trigonal Hf3SnSe8 [P-3m1] / DFT-LDA (remark: doubtful: it includes the strain energy of another functional's geometry) / mixing energy relative to SnSe2 and HfSe2 in the P-3m1 structure: 46.03 meV/atom